DFT results

Task: estimate the r2SCAN+rVV10 result for the reaction Sc* + 3 F* + 3 NH3(g) → Sc vacancy + Sc(NH2)3(g) + 3 HF(g) at a top Sc atom (originally bonded to 5 F) on 5-fold site on the ScF3(100) surface (lateral cell area of 1.62 nm²) (remark: this method missed its lab check on which materials etch; includes a rearrangement of the surface; the vacancy's form may be peculiar to r2SCAN+rVV10).
Answer: overall reaction energy per atom removed 9.59 eV

Task: estimate the ωB97M-V//r2SCAN+rVV10 result for the reaction Zr* + 4 F* + 2 THF(g) → Zr vacancy + ZrF4(THF)2(g) at a top Zr atom (originally bonded to 6 F; already out on the surface, 6.4 Å from its lattice site) on fluorinated monoclinic ZrO2(-111), with 18.0 F per nm² (in a rebuilt form of the surface, 1.33 nm² cell) (remark: not checked against measurements; the last uptake includes an O atom's return to its site; the surface has many rebuilt forms, and lower ones may exist; the surface is metastable, as it has a lower form).
Answer: overall reaction energy per atom removed 0.56 eV

Task: estimate the RPBE//r2SCAN+rVV10 result for the reaction Zr* + 4 F* + 3 Hacac(g) → Zr vacancy + ZrF(acac)3(g) + 3 HF(g) at a top Zr atom (originally bonded to 6 F) on amorphous-phase ZrF4 (lateral cell area of 1.39 nm²) (remark: r2SCAN+rVV10 missed its lab check on which materials etch; one site of one small amorphous model).
Answer: overall reaction energy per atom removed 2.40 eV

Q: What does ωB97M-V//r2SCAN+rVV10 give for the reaction La* + 3 Cl* + 3 HBr(g) → La vacancy + LaBr3(g) + 3 HCl(g) at a top La atom (originally bonded to 8 Cl) on LaCl3(10-10) (1.96 nm² cell) (remark: r2SCAN+rVV10 missed its lab check on which materials etch)?
A: The overall reaction energy per atom removed is 5.28 eV.

Task: estimate the HSE06-D3(BJ)//r2SCAN+rVV10 result for the etch reaction AlF3(s) + 3 iPrOH(g) → Al(OiPr)3(g) + 3 HF(g) of bulk AlF3 in R-3c (remark: only r2SCAN+rVV10 has a lab check's verdict).
Answer: overall reaction energy per atom removed 4.52 eV